Calculated properties

Ca1 O6 Pb1 Sr1 Zr1 (R3) by DFT (PBEsol) (remark: doubtful) → m_h* (harmonic average over directions) 2.140 m0
Se5 Sn3 Te1 (R3) by r²SCAN+rVV10 (remark: doubtful: it relaxed to a cell whose proportions differ from the given one's by over 8%) → m_h* (harmonic average over directions) 0.728 m0, Hill-averaged shear modulus G_H 18.38 GPa, modulus of elasticity (Hill average) 46.09 GPa, ω_max(Γ) of the simulation cell 240.5 cm^-1, alloy formation enthalpy from the P-3m1 parent compounds SnSe₂ and SnTe₂ 8.893 meV per atom, isotropic Poisson ratio (VRH) 0.253
Cd1 Mg2 S2 Te3 Zn2 (Cm) by WC (remark: doubtful) → m_h* (harmonic average over directions) 0.293 m0
Cu1 Ir1 S2 (P2₁/m) by N12 (remark: doubtful) → m_h* (harmonic average over directions) 0.710 m0
Ca1 Cl2 N2 (C2/m) by rVV10 (remark: doubtful) → m_h* (harmonic average over directions) 4.077 m0
Ag2 Cl6 Hf1 (R-3) by AM05 (remark: doubtful) → m_h* (harmonic average over directions) 2.176 m0
C2 Si1 Zr1 (P3m1) by r2SCAN meta-GGA (remark: doubtful) → m_h* (harmonic average over directions) 0.426 m0
Li1 O2 Y1 (P6₃/mmc) by MS-PBEl → m_h* (harmonic average over directions) 1.403 m0
Al3 In1 P2 Sb2 (Cmm2) by DFT (PBEsol) → m_h* (harmonic average over directions) 0.325 m0, Hill-averaged shear modulus G_H 32.18 GPa, modulus of elasticity (Hill average) 82.57 GPa, isotropic Poisson ratio (VRH) 0.283, empirical-model Hv 4.859 GPa
Al1 B1 Ga2 Sb4 (I-42m) by r2SCAN meta-GGA → m_h* (harmonic average over directions) 0.128 m0
Au2 S2 Se2 Si1 Zn1 (C2) by DFT (PBEsol) → m_h* (harmonic average over directions) 0.642 m0, Hill-averaged shear modulus G_H 18.96 GPa, modulus of elasticity (Hill average) 50.89 GPa, isotropic Poisson ratio (VRH) 0.342, longitudinal sound velocity v_l (polycrystalline) 3.408 km s⁻¹
As3 Sb1 Si2 Zn2 (C2) by r2SCAN meta-GGA → m_h* (harmonic average over directions) 0.163 m0, ω_max(Γ) of the simulation cell 382.6 cm^-1, alloy formation enthalpy from the I-42d parent compounds ZnSiAs₂ and ZnSiSb₂ 20.86 meV per atom
P2 S3 (P-1) by rVV10 → m_h* (harmonic average over directions) 1.109 m0, ω_max(Γ) of the simulation cell 461.4 cm^-1, Hill-averaged shear modulus G_H 7.06 GPa, modulus of elasticity (Hill average) 18.94 GPa, isotropic Poisson ratio (VRH) 0.341
Bi1 Ga2 La1 O6 (R3) by DFT (PBEsol) → m_h* (harmonic average over directions) 1.636 m0, Hill-averaged shear modulus G_H 73.61 GPa, modulus of elasticity (Hill average) 190.3 GPa, c11 282.3 GPa, c12 135.8 GPa
Ba2RhVO6 (Fm-3m) by DFT-LDA (remark: doubtful) → m_h* (harmonic average over directions) 2.050 m0
Hg1 I1 In1 (F-43m) by r2SCAN meta-GGA → m_h* (harmonic average over directions) 0.269 m0